Computed values

## Nb3S2O2 (Pm), P substituting for S (site 3 of 4), 12.5% P
DFT (LDA) results
mean density of states in a window of roughly ±0.4 eV centred on EF: 0.398 states/eV per atom

## Ti6InAlC2 (P4/mmm), neutral In_i defect, cell size N_atoms = 30
DFT-PBEsol results
remark: doubtful: the average over energy may be far from the value at the Fermi level itself, and can even change the other way
mean density of states in a window of roughly ±0.4 eV centred on EF: 0.654 states/eV per atom

## Ag2As2S3Te3 (Cm)
PBE+rVV10L results
mean density of states in a window of roughly ±0.4 eV centred on EF: 0.328 states/eV per atom

## WP (I41md), neutral W vacancy, 36-atom cell
optB88-vdW results
mean density of states in a window of roughly ±0.4 eV centred on EF: 0.431 states/eV per atom

## ordered Hf0.2Ti0.8Se2 (P-3m1), Sb_Se defect (site 4 of 5), 3.33% Sb-doped
DFT (LDA) results
mean density of states in a window of roughly ±0.4 eV centred on EF: 0.384 states/eV per atom

## orthorhombic PtGe(010) slab, 5.6 Å thick layer
DFT-PBE results
mean density of states in a window of roughly ±0.4 eV centred on EF: 0.470 states/eV per atom

## PtCu4 (Immm), neutral Pt vacancy, 35-atom cell
DFT-r2SCAN results
mean density of states in a window of roughly ±0.4 eV centred on EF: 0.336 states/eV per atom

## ordered Si0.5Ge0.375Sn0.125 (P3m1), Pb_Sn defect, 1 out of 4
DFT-PBEsol results
mean density of states in a window of roughly ±0.4 eV centred on EF: 0.094 states/eV per atom

## SnSiTe (P4/nmm), Br_Te defect, 1 out of 8
rVV10 results
mean density of states in a window of roughly ±0.4 eV centred on EF: 0.458 states/eV per atom

## V2MoRu (Fm-3m)
DFT-r2SCAN results
mean density of states in a window of roughly ±0.4 eV centred on EF: 0.587 states/eV per atom

## ReO3 (P6322), Nb_Re defect, +1.5% (0001) epitaxial strain, dopant fraction 1/6
DFT-PBEsol results
mean density of states in a window of roughly ±0.4 eV centred on EF: 0.251 states/eV per atom

## TaWMo2Si8 (Pmmm), neutral O_i defect, cell size N_atoms = 24
AM05 results
mean density of states in a window of roughly ±0.4 eV centred on EF: 0.204 states/eV per atom

## TaIrCo2 (P4/mmm), neutral Ir vacancy, 32-atom cell
DFT-r2SCAN results
mean density of states in a window of roughly ±0.4 eV centred on EF: 0.736 states/eV per atom

## MnSn2 (I4/mcm)
AM05 results
mean density of states in a window of roughly ±0.4 eV centred on EF: 0.660 states/eV per atom
DOS spin polarization near EF: -27.22 %
maximum site-projected spin moment: 2.392 μB
measured: ordered moment 2.33 μB (tetragonal, for Mn, 4.2 K)

## fluorite-type CoSi2 (Fm-3m)
MS2 results
mean density of states in a window of roughly ±0.4 eV centred on EF: 0.342 states/eV per atom

## CSi3 (P3m1), neutral C interstitial, 36-atom cell
AM05 results
mean density of states in a window of roughly ±0.4 eV centred on EF: 0.198 states/eV per atom

## Nb2MoReS8 (Pmm2)
PBE+D3(BJ) results
remark: doubtful
mean density of states in a window of roughly ±0.4 eV centred on EF: 0.245 states/eV per atom

## Si4Ge3C (P-43m), neutral C_i defect, cell size N_atoms = 32
DFT (LDA) results
mean density of states in a window of roughly ±0.4 eV centred on EF: 0.203 states/eV per atom

## TaPtS2Se2 (P-3m1), neutral S vacancy, 24-atom cell
PBE+D3(BJ) results
mean density of states in a window of roughly ±0.4 eV centred on EF: 0.405 states/eV per atom

## ordered Nb0.5Ta0.5Si (Pmm2), Ga_Si defect (next to 2 Nb, 6 Si and 4 Ta), 6.25% Ga-doped
rev-vdW-DF2 results
mean density of states in a window of roughly ±0.4 eV centred on EF: 0.428 states/eV per atom

## Ni2B (I4/mcm), C substituting for B, 1 in 8
DFT-PBEsol results
mean density of states in a window of roughly ±0.4 eV centred on EF: 0.647 states/eV per atom

## TaTi3Si3Ge (Pmm2), neutral Ta_Ge defect, cell size N_atoms = 32
DFT-PBE results
mean density of states in a window of roughly ±0.4 eV centred on EF: 0.673 states/eV per atom

## HfTi4S3Se7 (P3m1)
PBE+D3(BJ) results
mean density of states in a window of roughly ±0.4 eV centred on EF: 0.278 states/eV per atom

## CoFe (Pm-3m), neutral Co-on-Fe antisite, 32-atom cell
DFT-PBEsol results
mean density of states in a window of roughly ±0.4 eV centred on EF: 0.793 states/eV per atom
DOS spin polarization near EF: -59.14 %
cell spin magnetic moment: 69.98 μB
maximum site-projected spin moment: 2.711 μB